DFT results

Calculations on Sc₂GaAlO₆ [Cm, monoclinic] (uniaxial [100] strain of +1.5%, laterally clamped) with optB88-vdW yield an electron band mass of 0.60 mₑ.

With rev-vdW-DF2, we obtain for Mo₄SSeTe₆ [P3m1, trigonal] ((0001) in-plane biaxial strain of +1.6%, no out-of-plane cell relaxation) an E_strained − E_unstrained of 5.969 meV/atom and an average in-plane stress (σ_xx + σ_yy)/2 (tensile > 0) of 2.550 GPa.

Calculations on CdSnGe₂O₇ [C2, monoclinic] (-2% [100] uniaxial strain) with LDA yield a hole eff. mass (directional harmonic avg.) of 2.529 mₑ.

Calculations on TaVO₅ [Pmn2₁, orthorhombic] ((010) biaxial strain, ε = +0.8%) with PBE yield an a-axis length of 3.786 Å, a cell length b of 3.949 Å, a lattice parameter c of 12.58 Å, a ρ_calc of 5.508 g/cm3, a mean NN distance of 1.796 Å and a shortest O–neighbor distance in the first coordination shell of 1.602 Å.